Computed values

[rev-vdW-DF2] RuF3 adsorbed on Ru/Si-terminated CsCl-type RuSi(110): shortest Ru–Si bond length between adsorbate and surface = 2.35 angstrom, shortest ruthenium-ruthenium bond from adsorbate to surface = 2.78 angstrom, shortest F–Ru bond length between adsorbate and surface = 2.10 angstrom, longest Ru–F bond in the adsorbed species = 2.04 angstrom